Computed values

According to rev-vdW-DF2//r2SCAN+rVV10, the etch step *NH2 + *NH → *N + NH3(g) (NH3 forming from NH2 and a neighbouring NH; once the site has reacted with 3 HBr) on bare TiN(100) surface (1.16 nm² cell) (remark: not checked against measurements; a higher saddle may lie on the way; its electronic state is in doubt; the initial surface may have a lower form; the reference surface relaxed to a lower form; the saddle covers only a later part of the step) has an overall barrier including desorption (largest rise from any state to a later one) of 1.10 eV.

According to binary-encounter-Bethe (BEB) theory on G0W0 levels//ωB97X-D3(BJ), gaseous GeH2(SiH3) (name: dihydrido(silyl)germanium) (remark: this method missed its lab check) has a maximum total electron-impact ionization cross section of 9.68 Å².

At the RPBE on r2SCAN+rVV10 geometries level, FE Hf₀.₅Zr₀.₅O₂(111) (Pca2_1) between (111)-oriented rhodium plates with no voltage across them (6 cation planes thick, ordered alloy, fcc Rh strained to fit the film, abrupt single-domain model, polarization counted from cubic fluorite, with 1/2 O removed and 1/2 N added for each outermost cation at its top interface) (remark: not checked against measurements; such voltages were far off in lab checks, mostly with the wrong sign) shows a V_built-in (top-electrode minus bottom-electrode electron barrier, zero electric displacement) of -0.27 V.

According to HSE06, Rh_Mo in 3R-molybdenum disulfide (R3m) has a free-to-bound emission linewidth at room temperature (electron capture in charge state 0) of 0.20 eV.

At the TASK level, a near-interface H interstitial at coherently strained Al₀.₂₅Ga₀.₇₅As on GaAs(001) (5.6 Å into the Al0.25Ga0.75As from interface 1, bonded to 1 As + 1 Ga at charge +1, bonded to 1 Al at charge -1) (remark: one site in one model; its depth differs with its charge; the same calculation in HSE06 missed its lab check) shows an effective Hubbard correlation energy U of the defect at charge 0 of -1.08 eV.

At the PW6B95-D3(BJ)//ωB97X-D3(BJ) level, the gas-phase reaction of AlH(CH₃)₂ with (CH₃)₂NNH₂ giving AlH(CH₃N(CH₃)NH)(CH₃) and CH₄ (remark: the same calculation in ωB97M-V missed its lab check on activation energies) shows a ΔH‡ (298 K, singlet path, vs. separated reactants) of 10.1 kJ mol⁻¹.

According to PBEsol ΔSCF on HSE06 geometries, an added O atom (bonded to 2 Si at 1.61 Å with an angle of 166°; 6.5 Å into the Si from the Si/SiO2 interface at the channel's upper face) at interstitial O (charge 0; 6.5 Å into the Si from the Si/SiO2 interface at the channel's upper face) in a stack of HfO₂/SiO₂ gate stack on Si(001) (remark: atoms' shifts narrowly missed their lab check; one small model of the interface; includes this model's interface dipole) has an O 1s core-level shift relative to the mean binding energy inside the defect-free amorphous SiO₂ on the channel's upper face of -1.50 eV, a ground-state part of the O 1s core-level binding-energy shift vs. the average line in defect-free a-SiO₂ on the channel's upper face of -0.29 eV and a final-state contribution to the O 1s core-level shift, referenced to the mean line in the defect-free amorphous SiO₂ on the channel's upper face of -1.21 eV.

At the r²SCAN level, a Zn atom (bonded to 4 O; 3.96 Å from the defect) at an O vacancy (charge 0; the missing O was bonded to 2 In and 1 Zn; nearest metals Zn at 1.6 Å, In at 1.7 Å, In at 1.8 Å, In at 3.3 Å and Zn at 3.6 Å) in amorphous In-Zn oxide (In:Zn = 1:2) (remark: such values missed their lab check; a learned potential made the glass) shows an electric quadrupole interaction constant C_Q(⁶⁷Zn) of 33.3 MHz and a η (EFG) of 0.30.

According to rev-vdW-DF2//r2SCAN+rVV10, the ligand transfer F* + Si(CH3)3(OCH3) → OCH3* + SiF(CH3)3, which hands OCH3 to a top Li atom (originally bonded to 5 F) on LiF(100) (1.18 nm² cell) (remark: not checked against measurements) has a binding energy of the reactant on the surface before reaction (negative if bound) of -0.44 eV and a reaction energy from the separated reactants to the separated products, in the surface's lowest form found of 0.51 eV.

At the HSE06 level, a V_O–H complex near the m-HfO₂(001)/a-SiO₂ interface (0.5 Å into the monoclinic HfO2 from interface 2) (remark: one site in one model; the passivant doesn't stay bonded at the defect; its depth differs with its charge) shows a net spin polarization N↑ − N↓ in charge state +2 of 1 Bohr magnetons, a shortest bond distance from the H atom, to a neighbouring O, charge state +2 of 0.964 Å, an atomic charge of H in the intrinsic atomic orbital basis, charge state +2 of 0.44 e and a maximum Hirshfeld spin moment on a single atom (Si), charge state +2 of 0.69 Bohr magnetons.

According to rev-vdW-DF2//r2SCAN+rVV10, the reaction O-InEt2* + H2O → O-InEt(OH)* + C2H6 (co-reactant's ligand exchange; following O-H* + InEt3 → O-InEt2* + C2H6; the grafted In is bonded to one O and one OH of the surface) on α-cristobalite SiO2(101) with 4.9 single silanols per nm² (1.63 nm² cell) (remark: not checked against measurements; includes a rearrangement of the surface) has a reactant Ead (negative for exothermic adsorption) of -0.67 eV.

According to r²SCAN, a periodically ordered alloy containing 1 Bi_Ge per 16 Ge lattice sites in Ge (germanium) (Fd3̄m) (neutral Ge15Bi cell of symmetry F-43m, in tension along [111], other stresses relaxed) (remark: the structure may change to another form before the highest stress) has a lateral strain normal to both the tensile axis and [11̄0] at 12.5% elongation of -1.5 %, a lateral strain normal to both the tensile axis and [11̄0] at 15% elongation of -2.1 %, a lateral strain normal to both the tensile axis and [11̄0] at 17.5% elongation of -2.2 %, a lateral strain normal to both the tensile axis and [11̄0] at 18.8% elongation of -2.3 % and a lateral strain normal to both the tensile axis and [11̄0] at 20% elongation of -2.3 %.

According to r2SCAN+rVV10//rev-vdW-DF2, the reaction HI* → H* + I* on Si-terminated PtSi(011) (axes b < a < c) precovered with 6.3 I per nm² (1.58 nm² cell) (remark: the same calculation in rev-vdW-DF2 missed its lab check on clean surfaces' barriers; the surface itself rearranges) has an ETS − EIS, with the adsorbed reactant as initial state of 0.85 eV, an Ea of the reverse step, with the products adsorbed apart as the reference of 0.84 eV and a transition-state energy relative to the gas-phase reactant of 0.57 eV.

According to binary-encounter-Bethe (BEB) theory on G0W0 levels//ωB97X-D3(BJ), gaseous Se(OMe) (name: methoxoselenium) (remark: not checked against measurements) has a rate coefficient for ionization by electron impact (Maxwell–Boltzmann distribution, k_BT_e = 2 eV) of 3.9e-16 m³/s, a rate coefficient for ionization by electron impact (Maxwell–Boltzmann distribution, k_BT_e = 3 eV) of 2.6e-15 m³/s, a rate coefficient for ionization by electron impact (Maxwell–Boltzmann distribution, k_BT_e = 5 eV) of 1.5e-14 m³/s and a rate coefficient for ionization by electron impact (Maxwell–Boltzmann distribution, k_BT_e = 10 eV) of 6.8e-14 m³/s.

According to DD-RSH-CAM, Zn_W in WO₃ (tungsten trioxide) (P2₁/c) has a (+1/0) CTL above the VBM of 1.85 eV, a (+1/0) CTL below the CBM of 2.01 eV, a (0/−1) CTL above the VBM of 2.44 eV and a (0/−1) CTL below the CBM of 1.42 eV.

At the r2SCAN on r2SCAN+rVV10 geometries level, the reaction Si-O + HBr → Si-Br + H-O of one molecule with one Si-O bond in La₂Si₂O₇ with an amorphous structure (at one 1.68 Å bond picked for a low transition state, with the attacked Si bonded to 4 O, and the leaving O to 2 Si and 1 La at angles of 115° and 122° to the bond) (remark: the same calculation in r2SCAN+rVV10 missed its lab check on reaction energies; a learned potential made the glass; other bonds change too; the search is unsure in glasses with a metal; the molecule splits at another bond first) shows a ΔrE relative to the infinitely separated molecule and glass, negative if exoergic of 1.15 eV.